Computed values

r²SCAN+D3(BJ) run on C6H4ClNO in P2_1, no. 4, +2% (100) biaxial strain, out-of-plane dimension fixed finished: mean distance to the closest neighbouring atom = 1.201 Å, minimum first-shell coordination distance d_min of N = 1.220 Å, longest N–neighbour distance in the first coordination sphere = 1.220 Å
HSE06 run on Hf2NiAl3 in R-3m, no. 166 finished: DOS within ~0.2 eV of EF = 0.518 states/eV per atom, G_Hill = 95.30 GPa, VRH Young's modulus = 232.2 GPa, elastic tensor component C11 = 260.6 GPa, elastic tensor component C12 = 63.31 GPa, elastic tensor component C13 = 77.37 GPa
r²SCAN+D3(BJ) run on HfZr3STe7 in P3m1, no. 156, biaxially strained by +0.8% in the (0001) plane finished: DOS within ~0.4 eV of EF = 0.241 states/eV per atom, strain energy = 1.115 meV per atom, avg. in-plane stress (+ = tension) = 0.792 GPa
MACE-MPA-0 (machine-learned potential) run on Pt2AgNiSi4 in Pm, no. 6, biaxially strained by +3% in the (001) plane finished: strain energy = 13.81 meV per atom, avg. in-plane stress (+ = tension) = 4.666 GPa
MACE-MPA-0 (machine-learned potential) run on U2Ta in I4/mmm, no. 139 finished: formation enthalpy = 0.19 eV atom⁻¹
r2SCAN run on copper aluminate spinel, at p = 9 GPa finished: unit-cell edge length a = 7.966 Å, mass density = 4.771 g/cc, mean distance to the closest neighbouring atom = 1.890 Å, minimum first-shell coordination distance d_min of O = 1.886 Å, longest O–neighbour distance in the first coordination sphere = 1.919 Å, dilatation ΔV/V = -3.882 %; vs experimental value: CuAl2O4 (cubic spinel, Fd-3m) at ambient pressure: a = 8.086 Å (298 K); CuAl2O4 (spinel, Fd-3m) at ambient pressure: density = 4.6 g/cm³ (X-ray density)
LDA run on Co2PtPd in P4/mmm, no. 123, uniaxial [001] strain of +1%, laterally clamped finished: DOS within ~0.2 eV of EF = 1.159 states/eV per atom, spin polarization near EF = -66.71 %, largest on-site spin moment = 1.856 μ_B, MAE (positive for easy axis) = 0.466 meV per atom, uniaxial magnetocrystalline anisotropy constant Ku (positive for easy axis) = 5.935 MJ/m³, orbital magnetic moment of the most magnetic element = 0.101 μ_B
r2SCAN run on BaLuTe2Cl in P4/mmm finished: V/N = 35.2 Å³/atom
optPBE-vdW run on Ag6In2BiSb in P-6m2, no. 187 finished: DOS within ~0.2 eV of EF = 0.412 states/eV per atom
HSE06 run on Mn3ZnGe2 in P6/mmm, no. 191 finished: calculated bandgap = 0.00 eV
HSE06+D3 run on CBrAs in R3m, no. 160, biaxially strained by -1.5% in the (0001) plane finished: calculated bandgap = 3.94 eV
MACE-MPA-0 (machine-learned potential) run on MgLi5 in P-62m finished: V/N = 20.1 Å³/atom
MS1 run on WSn3Se8 in P3m1, no. 156 (remark: doubtful: it includes the strain energy of another functional's geometry) finished: formation enthalpy = -0.22 eV atom⁻¹
WC run on Fe7TlN2 in P4/mmm finished: formation enthalpy = -0.04 eV atom⁻¹
optPBE-vdW run on La12PdAuIn4 in P-62m finished: formation enthalpy = -0.44 eV atom⁻¹
BEEF-vdW run on CrTa2Se4 in C2/m, no. 12, using the HfTa2Se4 cell parameters finished: DOS within ~0.2 eV of EF = 0.527 states/eV per atom, spin polarization near EF = 44.43 %, largest on-site spin moment = 3.490 μ_B
optB88-vdW run on Au5Sn in R32 (remark: doubtful: the k-mesh, or the interpolation on it, may be too coarse) finished: DOS within ~0.2 eV of EF = 0.283 states/eV per atom
SCAN+rVV10 run on Mg2Sc6O in Fm-3m, no. 225, biaxially strained by -4.5% in the (110) plane finished: calculated bandgap = 0.00 eV
PET-OMat-S (machine-learned potential) run on 2H-YCuO2 in P63/mmc, -4.5% biaxial strain in the (0001) plane finished: strain energy = 41.60 meV per atom, avg. in-plane stress (+ = tension) = -10.10 GPa
PBEsol run on PdNi8CuSn2 in P3m1, no. 156 finished: DOS within ~0.4 eV of EF = 1.226 states/eV per atom
r2SCAN run on Cr3Pb3STe5 in Cm, no. 8 finished: avg. NN distance at the Cr site (6 neighbors) = 2.943 Å
SCAN+rVV10 run on HgZn4As3 in R-3m, no. 166 finished: DOS within ~0.2 eV of EF = 0.252 states/eV per atom
PBEsol+DMFT run on Ti5N4 in I4/m, no. 87 finished: largest lasting magnetic moment of any d shell in the paramagnetic regime = 0.165 μ_B, largest unscreened (instantaneous) d-shell local moment = 1.529 μ_B, quasiparticle mass renormalization = 1.191
MACE-MPA-0 (machine-learned potential) run on SrZnSi2O6 in R-3, no. 148 finished: lowest ω_opt(Γ) (< 0 if imaginary) = 96.13 cm-1
r2SCAN run on PdAuSn in F-43m, no. 216, using the AgAuSn cell parameters finished: mean distance to the closest neighbouring atom = 2.793 Å, avg. NN distance at the Pd site (4 neighbors) = 2.793 Å
LC-ωPBE run on RbTe in P-62m finished: calculated bandgap = 6.04 eV
r2SCAN run on α-TiPt, biaxially strained by -2% in the (100) plane finished: longest Pt–neighbour distance in the first coordination sphere = 2.957 Å, out-of-plane strain normal to (100) = 1.718 %
PBEsol run on α-PbO2-type stannic oxide, uniaxial [001] strain of -1.2% finished: photon energy at which the absorption coefficient reaches 10 μm⁻¹ = 3.446 eV, reflectance (589 nm) = 15.50 %, real part of the complex refractive index at 589 nm = 2.286, optical constant k at λ = 589 nm = 0.154, real part of the complex refractive index at 193 nm = 2.224, optical constant k at λ = 193 nm = 0.716; vs experimental value: unstrained SnO2 (P42/mnm): refractive index = 2 (at 589 nm)
HLE17 run on AgCNTe in Pnnm finished: photon energy at which the absorption coefficient reaches 10 μm⁻¹ = 3.548 eV, reflectance (589 nm) = 13.03 %, real part of the complex refractive index at 589 nm = 2.130, optical constant k at λ = 589 nm = 0.000, real part of the complex refractive index at 193 nm = 1.379, optical constant k at λ = 193 nm = 0.761
rev-vdW-DF2 run on V3S2Se4 in P3m1, no. 156 finished: V/N = 19.5 Å³/atom
r2SCAN run on YZnIn in P-62m, no. 189 finished: mass density = 6.583 g/cc, mean distance to the closest neighbouring atom = 2.903 Å, unit-cell edge length a = 7.196 Å, unit-cell parameter c = 4.541 Å, shortest interatomic distance involving In = 2.790 Å
r2SCAN run on L12 PtNi3 finished: DOS within ~0.2 eV of EF = 1.203 states/eV per atom, mean Fermi speed = 3.057 10⁵ m/s, spin polarization near EF = -74.67 %, largest on-site spin moment = 0.913 μ_B